Formula	Symmetry	Theory	Atomic volume [Å³ per atom]
CaLaSi2	Pmc21	r²SCAN	24.8